Simulation summary

formula & space group & theory & remark & result \\
\hline
rhombohedral Al3 As4 In2 P1 & #160 & PET-OMAD-S (machine-learned potential) & - & stiffness matrix element C44 26.87 GPa; Poisson's ratio (Voigt–Reuss–Hill average) 0.293; empirically estimated Vickers hardness 4.630 GPa; longitudinal acoustic velocity (polycrystalline average) 4.898 km s⁻¹; isotropic aggregate V$_{S}$ 2.650 km s⁻¹; Θ$_{D}$ (elastic) 303.6 K \\
rhombohedral Al2 In5 P7 & #160 & DFT-PBEsol & - & computed lowest direct band-gap energy E$_{dir}$ 1.055 eV \\
orthorhombic Mg1 O2 Rb2 & #72 & BEEF-vdW & without LO-TO splitting & highest Γ-point phonon frequency 506 cm-1 \\
hexagonal B2 Pt3 Y1 & #191 & DFT-HSE06 & - & computed band-gap energy 0.00 eV \\
SrAgPt2Sn & I-4m2 & PET-MAD-S 1.6 (machine-learned potential) & - & lowest q = 0 optical phonon frequency ν$_{opt}$ (minus sign if imaginary) 64.29 cm-1 \\
cubic Mo6 Si1 Zn1 & #200 & TPSS & - & computed band-gap energy 0.00 eV \\
monoclinic S1 Se1 Zn2 & #8 & Stillinger-Weber (force field) & - & excess enthalpy over a mechanical mixture of P63mc ZnS and P63mc ZnSe 7.629 meV/atom \\
W2TiS5Te & Cm & rVV10 & - & cell volume per atom 20.6 Å3/atom \\